Computed values

At the r2SCAN+rVV10 level, a free-standing (001) slab of monoclinic (P21/c) ZrO₂ with 6 cation layers (2×1 cell, bare, doped with 2 Ga for Zr and 1 O vacancy per 54 Å² cell, dopants in the middle layers) (remark: not checked against measurements; the doped film is only metastable) shows a Ga solution energy with β-Ga₂O₃ as the Ga source and monoclinic ZrO₂ as the sink of 0.955 eV per Ga and an absolute change in vacuum-level offset upon doping of 0.07 eV.
At the r2SCAN on r2SCAN+rVV10 geometries level, a free-standing wurtzite (P6_3mc) ZnO(101̄0) slab with 6 cation layers (2×1 cell, bare, doped with 1 Ga for Zn and 1 N for O per 34 Å² cell, dopants in the middle layers) (remark: not checked against measurements) shows a solution energy (taking up β-Ga2O3 and NH3 and giving off wurtzite ZnO and H2O) of 1.518 eV per Ga and an absolute change in vacuum-level offset upon doping of 0.45 eV.